Computed values

Compound, Symmetry, System, Theory, Remark, Ionization potential [eV]
MgCd2Zn3O6, C2, "(100) surface, 10.1 Å film", DFT (r2SCAN), -, 5.90
BiGaMg4, R-3m, "(11-20)-oriented surface, film thickness 4.7 Å", DFT-PBE, -, 3.34
AlGa2P2As, P3m1, "(11-20)-oriented surface, film thickness 9.8 Å", PBE0@PBE, -, 6.09
WSeTe, -, "neutral Se vacancy in a sheet, 36-atom cell", DFT-PBE, doubtful, 5.21